Simulation summary

## Nb5Si3 (Fmmm), Pd substituting for Si (9-fold site), 1 in 12
DFT (LDA) results
density of states within about 0.4 eV of the Fermi level: 0.437 states/eV per atom

## InGa4As2Sb3 (R3m), Se substituting for Sb (site 3 of 3), 1 in 9
DFT (PBEsol) results
remark: doubtful: it relaxed to a cell whose proportions differ from the given one's by over 8%
density of states within about 0.4 eV of the Fermi level: 0.152 states/eV per atom

## lanthanum copper phosphide La$_2$Cu$_6$P$_3$ (P$\bar{6}$2m), (10$\bar{1}$0) facet, slab thickness = 12.4 Å
DFT (LDA) results
remark: doubtful
density of states within about 0.2 eV of the Fermi level: 0.356 states/eV per atom

## ScHf3Al8 (P3m1), Sn substituting for Al (site 3 of 4), 1 in 24
DFT (r2SCAN) results
density of states within about 0.4 eV of the Fermi level: 0.364 states/eV per atom

## strontium calcium mercury phosphide SrCaHgP$_2$ (Cmc2$_1$), (110) facet, slab thickness = 12.3 Å
vdW-DF3-opt2 results
electron affinity: 2.72 eV

## MoRuNiSi3 (R3m)
hybrid DFT (HSE06) results
theoretical band gap: 0.50 eV

## Sc$_6$As$_2$S (C2/m), (010) facet, slab thickness = 3.7 Å
hybrid DFT (HSE06) results
density of states within about 0.2 eV of the Fermi level: 0.759 states/eV per atom

## titanium tantalum niobium carbide TiTa$_2$NbC$_4$ (P4mm), (110) facet, slab thickness = 6.6 Å
hybrid DFT (HSE06) results
remark: doubtful: it includes the strain energy of another functional's geometry
surface energy: 1.64 J/m²